Computed values

Cu3AsS4 (I-42m), Au substituting for Cu (site 1 of 2), 1 in 12 by MACE-MPA-0 (machine-learned potential) → substitution energy 0.97 eV
RhAl3 (P42/mnm), rhodium-site iridium, substituted fraction x = 1/8 by DFT-LDA (remark: doubtful: it includes the strain energy of another functional's geometry) → substitution energy 0.07 eV
cesium silver indium chloride (Cs2AgInCl6) (I4/mmm), chlorine-site sulfur, substituted fraction x = 1/18 by r²SCAN+D4 → substitution energy 2.89 eV
YMnPt6 (P4/mmm), platinum-site palladium (next to 8 Pt and 4 Y), substituted fraction x = 1/24 by GGA-PBEsol → substitution energy 0.11 eV
Pd2In3 (P-3m1), indium-site molybdenum (11-fold site), substituted fraction x = 1/18 by MACE-MPA-0 (machine-learned potential) → substitution energy 2.68 eV
FeCo8Ni (Pm), iron-site aluminum, substituted fraction x = 1/4 by GGA-PBEsol → substitution energy -1.00 eV
Sr2Ta2O7 (Cmcm), Y substituting for Sr (12-fold site), 1 in 8 by TM (remark: doubtful: it includes the strain energy of another functional's geometry) → substitution energy 0.80 eV
ordered Cd0.75Zn0.25Te (Pm), cadmium-site mercury (site 1 of 3), substituted fraction x = 1/12 by HSE06 hybrid DFT → substitution energy 0.66 eV
Hf3Zr2Ge3 (P63/mcm), germanium-site indium, substituted fraction x = 1/12 by GGA-PBEsol → substitution energy 1.74 eV
ordered In0.5Ga0.5Sb (Pm), antimony-site silicon (site 5 of 6), substituted fraction x = 1/12 by r²SCAN+D3(BJ)-ATM → substitution energy 0.93 eV
Ba2SiSe4 (P21/m), silicon-site tin, substituted fraction x = 1/4 by TM (remark: doubtful: it includes the strain energy of another functional's geometry) → substitution energy 0.79 eV
La3Pt9ZnB2 (P-3m1), boron-site chlorine, substituted fraction x = 1/4 by r²SCAN+SOC (remark: doubtful: it includes the strain energy of another functional's geometry) → substitution energy 0.82 eV
Hg4SiSe6 (Cc), Bi substituting for Si, 1 in 4 by PET-OMat-S (machine-learned potential) → substitution energy 1.80 eV
Sc5Si2Sb (Fmmm), scandium-site lutetium (4-fold site), substituted fraction x = 1/20 by PET-OMAD-S (machine-learned potential) → substitution energy 0.38 eV
MgZn2SeTe2 (P3m1), tellurium-site iodine (next to 3 Mg and 1 Zn), substituted fraction x = 1/18 by r²SCAN+D4 → substitution energy 0.64 eV
Mg4Rh7As6 (Im-3m), Zn substituting for Mg, 1 in 8 by vdW-DF3-opt2 → substitution energy 1.22 eV